DFT results

Substitutional Sn on the Co site (Sn(Co)) in CoSi2 in Fm-3m was studied in DFT (r2SCAN) (remark: not checked against measurements), where its solution energy (against bulk Sn and bulk Co) equals 3.87 eV.
H trapped at a vacancy in W in Im-3m (vacancy creation plus H insertion from a H2 gas reservoir, H–W coordination number 5) was studied in r2SCAN+rVV10 on rescaled r2SCAN geometries (remark: not checked against measurements; it has a very soft mode at the vacancy, so its vibrations are rough), where its solution energy (with zero-point energy from r2SCAN) equals 3.30 eV.
Within PBEsol on rescaled r2SCAN geometries, O trapped at a vacancy of W in WC in P-6m2 (O next to 5 W and 1 C, host C displaced off the lattice sites, including the vacancy's formation, O taken from O2 gas, removed W referred to the pure element) (remark: not checked against measurements) is found to have a solution energy (without zero-point energy) of 4.36 eV and a solution energy (with zero-point energy from r2SCAN) of 4.40 eV.
a single interstitial Cu atom in a-Ge2As3Se5 (net charge 0, mean of per-cell minimum-energy sites) was studied in r2SCAN+rVV10 on r2SCAN geometries (remark: not checked against measurements; a learned potential made the glass; the guest binds to a flaw of the glass in some cells; charge or spin leaves the guest in some cells), where its solution energy (against bulk Cu) equals 0.22 eV and its solution energy (against a free Cu atom) equals -3.92 eV.
an extra Y atom in hydrogenated amorphous silicon carbonitride (SiCN:H) with 39% H (charge +1, Fermi level at mid-gap, mean over cells' lowest sites) was studied in DD-PBE0 on r2SCAN geometries (remark: not checked against measurements; the glass is a bond-switching model), where its solution energy (against a free Y atom) equals -4.96 eV.
Within r2SCAN+rVV10 on r2SCAN geometries, an extra Cu atom in amorphous Hf2Si2O5N2 (charge -1, Fermi level at mid-gap, mean over cells' lowest sites) (remark: not checked against measurements; a learned potential made the glass) is found to have a solution energy (against bulk Cu) of 2.22 eV and a solution energy (against a free Cu atom) of -1.91 eV.
Substitutional Mn on the N site (Mn(N)) in WN in Pm-3m was studied in optB86b-vdW on r2SCAN geometries (remark: not checked against measurements), where its solution energy (against bulk Mn and N2) equals 1.77 eV.
Within RPBE on rescaled r2SCAN geometries, interstitial H (H(i)) in Mo2C in Pbcn (energetically preferred site, H with 6 Mo and 2 C neighbors, referenced to H2 gas) (remark: not checked against measurements) is found to have a solution energy (without zero-point energy) of 0.32 eV and a solution energy (with zero-point energy from r2SCAN) of 0.32 eV.
Substitutional Pt on the Ti site (Pt(Ti)) in Ti2N in P42/mnm (Δμ_i ≤ 0 and vacancy E_f ≥ 0 as the only bounds on the rich limits, no limits from other compounds) was studied in RPBE on r2SCAN geometries (remark: not checked against measurements), where its solution energy (Ti-rich, Pt from bulk Pt) equals 2.63 eV and its solution energy (N-rich, Pt from bulk Pt) equals 0.86 eV.
Within PBE0-D3(BJ) on r2SCAN+rVV10 geometries, one Ar atom in a-C:H with a hydrogen content of 36 at.% (simulation cell C96H54) (lowest-energy solute site in one amorphous cell, centred 2.64 Å from the nearest atom of the solute-free host, minimum solute–host separation r(Ar–H) = 2.68 Å) (remark: not checked against measurements; the glass is a bond-switching model) is found to have a solution energy (from the free gas, negative if bound) of -0.21 eV.
Within r2SCAN on r2SCAN+rVV10 geometries, one triplet O2 molecule in organosilicate glass (SiCOH) with 25% of its bridges as Si-CH2-Si (Si32C16O48H32 model) (lowest-energy solute site in one amorphous cell, centred 2.69 Å from the nearest atom of the solute-free host, minimum solute–host separation r(O–H) = 2.76 Å) (remark: not checked against measurements; the glass is a bond-switching model; the search can miss sites where the gas takes an electron or reacts) is found to have a solution energy (from the free gas, negative if bound) of -0.08 eV.
Within DD-PBE0 on r2SCAN geometries, an extra Ru atom in amorphous LaAlO3 (charge +3, Fermi level at mid-gap, mean over cells' lowest sites) (remark: not checked against measurements; a learned potential made the glass) is found to have a solution energy (against a free Ru atom) of -2.93 eV.